First-principles data

When SiO2 [#180] is calculated with MACE-MPA-0+D3(BJ) (machine-learned potential), the energy relative to the P3121 structure is 14.20 meV/atom.
When Se [C2/m] is calculated with DFT-LDA, the energy relative to the P3121 structure is 64.73 meV/atom.
We ran DFT (PBE) on rutile TiO2 and found that its energy relative to the P3121 structure is -5.12 meV/atom.